First-principles data

HSE06 run on KLiMnCl6 [P312] finished: lattice parameter along the a axis = 6.360 Å, unit-cell parameter c = 6.910 Å, density ρ = 2.152 g/cm^3, mean nearest-neighbour (NN) spacing = 2.409 Å, shortest nearest-neighbor distance = 2.279 Å
PBEsol run on LaNi₆Si₄ [P6̄m2], Bi on the Si site (9-fold site), on 1 of 12 sublattice sites finished: density of states within about 0.4 eV of the Fermi energy = 0.582 states/eV per atom
HSE06 run on Nb₂Mo₃ [P4/mmm], (110) facet, 9.0 Å thick film finished: calculated electronic band gap = 0.00 eV
MACE-MPA-0 (machine-learned potential) run on Mg₈Pt₂Ni [C2/m] finished: modulus of rigidity (Hill average) = 25.19 GPa, aggregate Young's modulus Y (VRH) = 65.80 GPa, ν (Hill average) = 0.306, speed of sound (longitudinal, polycrystalline) = 4.163 km/s, aggregate shear-wave velocity V_S = 2.202 km/s, Debye temperature from elastic wave velocities = 276.1 K
HISS run on BaFeSi₃ [I4mm], (100) facet, 12.7 Å thick film finished: density of states within about 0.2 eV of the Fermi energy = 0.206 states/eV per atom, spin polarization P close to the Fermi level = -3.83 %, max. atomic spin moment m_s = 2.788 μ_B
MACE-MPA-0 (machine-learned potential) run on HfSc₂Pt₂Ag₃ [Amm2] finished: modulus of rigidity (Hill average) = 35.78 GPa, aggregate Young's modulus Y (VRH) = 94.41 GPa, highest Gamma-point phonon wavenumber of the calculated cell = 203.2 cm-1, mixing enthalpy with respect to P6̄2m Sc₃Pt₂Ag₃ and P6̄2m Hf₃Pt₂Ag₃ = -1.798 meV per atom, ν (Hill average) = 0.320, speed of sound (longitudinal, polycrystalline) = 3.582 km/s
TM run on ZrPtAl [P6̄2c], neutral Zr-on-Pt antisite defect (next to 6 Al and 3 Zr), 36-atom supercell, elemental reference states (remark: doubtful: it includes the strain energy of another functional's geometry) finished: defect formation energy = 3.60 eV
r2SCAN run on Y₃Ag₃Al₈ [C2/m], Zn on the Al site (5-fold site), on 1 of 16 sublattice sites finished: lattice parameter along the a axis = 13.43 Å, b lattice parameter = 9.719 Å, unit-cell parameter c = 4.364 Å, mean dopant–neighbour distance over the 5 closest atoms = 2.605 Å, lattice volume change on a per-atom basis = -0.514 %
evGW0@r²SCAN run on chalcopyrite CuGaTe₂, Ag on the Cu site, 10% Ag doping finished: calculated width of the largest electronic gap close to E_F = 1.036 eV, calculated gap between the highest occupied and lowest unoccupied levels = 1.036 eV [experimental value: undoped CuGaTe2 (chalcopyrite, I-42d): band gap 1.23 eV]
HSE06 run on Cd₂ZnSeTe₂ [Cm] finished: volume = 30.9 Å^3/atom
LDA run on Nb₃Se₂ [I4/mmm] finished: ΔE_f = -0.65 eV per atom
PBEsol run on Cd₆ZnTe₇ [R3m], neutral vacant Te site (site 7 of 7), 42-atom supercell, elemental reference states finished: defect formation energy = 2.47 eV
HSE06 run on CaIrGa₄ [Pmma], Ge on the Ga site (next to 2 Ca, 8 Ga and 2 Ir), on 1 of 16 sublattice sites finished: substitution energy E_sub = 0.25 eV
r2SCAN run on HgTl2SnI4 [C2/m], neutral Sn-on-I antisite (4-fold site), 24-atom cell, from the pure elements (remark: doubtful) finished: defect formation energy = 3.35 eV
r2SCAN run on CrNiGe [Cmcm], neutral vacant Ge site, 24 atoms/cell finished: density of states within about 0.4 eV of the Fermi energy = 0.392 states/eV per atom, total spin magnetic moment of the cell = 0.000 μ_B, max. atomic spin moment m_s = 3.319 μ_B
MS1 run on K₂Te₃ [Pnma], S on the Te site (6-fold site), on 1 of 24 sublattice sites (remark: doubtful: it includes the strain energy of another functional's geometry) finished: substitution energy E_sub = 0.23 eV
HSE06 run on Sc₄RuInGa₂ [R3̄m], neutral vacant Ru site, 32-atom supercell, elemental reference states (remark: doubtful: it includes the strain energy of another functional's geometry) finished: defect formation energy = 1.67 eV
HSE06 run on La₃Au₃Sb₄ [I4̄3d], Ag on the Au site, on 1 of 12 sublattice sites (remark: doubtful: it includes the strain energy of another functional's geometry) finished: substitution energy E_sub = 0.58 eV
PBEsol run on Ca2Cu4AlGe3 [P-4m2] finished: density of states within about 0.4 eV of the Fermi energy = 0.385 states/eV per atom
HSE06 run on Sr₂Pt₃Zn₆, slab cut parallel to the (101̄0) plane, ~13 Å thick, indexed on the ordered crystal's axes, outermost Pt replaced by Ag finished: calculated electronic band gap = 0.00 eV
PBEsol run on TiCo [Pm3̄m], Li on the Co site, on 1 of 16 sublattice sites finished: lattice parameter along the a axis = 2.944 Å, mean dopant–neighbour distance over the 8 closest atoms = 2.575 Å, lattice volume change on a per-atom basis = 0.353 %
r2SCAN run on Sr₂ScO₃F [P4/nmm], (100) facet, 4.0 Å thick film finished: EA = 1.04 eV
HISS run on Zr₂O [P312] finished: density of states within about 0.4 eV of the Fermi energy = 0.292 states/eV per atom
r2SCAN run on NaCl-type SnTe finished: lattice parameter along the a axis = 6.374 Å [experimental value: a = 6.313 Å (300 K)]